Within rev-vdW-DF2, Pd in place of one Si atom 2.5 Å below the Si-terminated tetragonal MoSi2(112) surface (remark: this method missed its lab check on pure metals) is found to have a substitution energy (Pd taken from solid Pd, Si returned to solid Si) of 1.70 eV and a segregation energy (from the like site 4.4 Å deep, negative if this site is favored) of -0.46 eV. the gas-phase reaction Rh(CH2CHCH2)3 → RhH(CH2CHCH2)2 + CH2CCH2 was studied in RPBE//PBE0-D3(BJ) (remark: not checked against measurements), where its reaction enthalpy at 298 K equals 119.5 kJ/mol. A surface O atom (bonded to 2 Al, and to C of the adsorbate; 0.5 Å above the adsorbate-free surface's top heavy atom) beside reacted CF2 (split into CF (on Al and O) and F (on Al)) on Al2O3(0001) (α phase, clean surface) (adsorbed at an areal density of 0.73/nm²) was studied in PBEsol ΔSCF on r2SCAN+rVV10 geometries (remark: its lab check passed, but had no case like this; other products may be lower), where its core-level O 1s binding energy (from the vacuum level of the adsorbate-free surface, calibrated to one measured line) equals 538.53 eV and its core-level O 1s binding-energy shift (relative to the substrate's own line) equals 3.07 eV. the reaction Co(tmeda)Cl* → Co(tmeda)* + Cl* on Co/Si-terminated CoSi(100) (tmeda: tetramethylethylenediamine) was studied in RPBE//rev-vdW-DF2 (remark: this method puts whole depositions too far uphill), where its reaction energy (each species adsorbed separately) equals 0.33 eV. A Si interstitial in quartz (O2Si) [P3221, #154] (charge +1, spin 1/2, about C1 symmetry, nucleus: O with 3 Si at 1.74 to 1.85 Å, 1.85 Å from the atom with the most spin) was studied in HSE (remark: the state is in doubt), where its principal ¹⁷O hyperfine value (smallest in size) equals -29.9 MHz, its principal ¹⁷O hyperfine value (middle in size) equals -31.1 MHz, its principal ¹⁷O hyperfine value (largest in size) equals -43.9 MHz and its core-polarization part of the isotropic ¹⁷O hyperfine coupling equals 2.27 MHz. A Zn atom (bonded to 5 O; 2.75 Å from the defect) at interstitial H (charge +1; as a hydroxyl; nearest metals In at 2.5 Å, In at 2.7 Å, In at 2.7 Å, In at 2.7 Å and Zn at 2.7 Å) in amorphous In-Ga-Zn oxide (In:Ga:Zn = 2:2:1) was studied in r²SCAN (remark: not checked against measurements; a learned potential made the glass; includes a lasting rearrangement of the glass; without the cell's charged background, about 0.2 eV higher per unit of positive charge; with the core hole its sign may differ), where its initial-state Zn 1s binding-energy shift (relative to its element's mean in the defect-free film) equals -0.29 eV and its initial-state Zn 1s binding-energy shift (relative to the same atom without the defect) equals 0.12 eV. Within ωB97X-D3(BJ), gaseous La(OH) (name: hydroxolanthanum) is found to have a harmonic wavenumber (mode 1 of 4 in ascending order) of 369 cm-1, a harmonic wavenumber (mode 2 of 4 in ascending order) of 375 cm-1, a harmonic wavenumber (mode 3 of 4 in ascending order) of 609 cm-1 and a harmonic wavenumber (mode 4 of 4 in ascending order) of 3965 cm-1. Within rev-vdW-DF2, CH3CH2CH2CH3* → CH3CH2CH2CH2* + H* on Rh(111) (remark: not checked against measurements) is found to have a reaction energy (each species adsorbed separately) of 0.05 eV. a two-atom system of uncharged Li and Cr in free space (state: lowest found, energy reference: free atoms) was studied in scalar-relativistic CCSD(T) (remark: not checked against measurements; less sure, as one determinant describes the pair poorly), where its interaction energy (1.4 Å apart) equals 3.815 eV, its interaction energy (1.5 Å apart) equals 2.550 eV, its interaction energy (1.6 Å apart) equals 1.611 eV, its interaction energy (1.8 Å apart) equals 0.346 eV, its interaction energy (2 Å apart) equals -0.394 eV and its interaction energy (2.2 Å apart) equals -0.795 eV. Within HSE, Si-site Ti in sinoite (N2OSi2) (charge -2, spin 1, about C1 symmetry, nucleus: Si with 3 N at 1.64 to 1.76 Å and 1 O at 1.65 Å, 2.98 Å from the atom with the most spin, mean of 2 alike) (remark: this charge is never the stable one; the ground state is unsure; the isotropic part lacks core polarization) is found to have a principal ²⁹Si hyperfine value (smallest in size) of -11.5 MHz, a principal ²⁹Si hyperfine value (middle in size) of -12.6 MHz and a principal ²⁹Si hyperfine value (largest in size) of -13.6 MHz. An In atom (bonded to 6 O; 3.95 Å from the defect) at interstitial H (charge +1; as a hydroxyl; nearest metals In at 2.6 Å, In at 2.6 Å, In at 2.7 Å, Ga at 2.8 Å and In at 3.0 Å) in amorphous In-Ga-Zn oxide (In:Ga:Zn = 4:2:3) was studied in r²SCAN (remark: not checked against measurements; a learned potential made the glass; without the cell's charged background, about 0.2 eV higher per unit of positive charge; with the core hole its sign may differ), where its initial-state In 1s binding-energy shift (relative to its element's mean in the defect-free film) equals -0.43 eV and its initial-state In 1s binding-energy shift (relative to the same atom without the defect) equals 0.11 eV. Within r²SCAN, N at the coincidence interface of Ru(0001) with N-terminated wurtzite AlN(000-1) (most stable site, one solute atom per 0.76 nm², matched at 4:3 surface cells, rotated by 30°, AlN strained by 0.5% and 0.5%) (remark: an idealized interface, with no sites tried inside the AlN) is found to have a shortest N-Ru distance from the solute of 1.93 Å, a Bader charge of the N solute of -0.93 e and a Voronoi volume of the N solute of 11.8 Å³.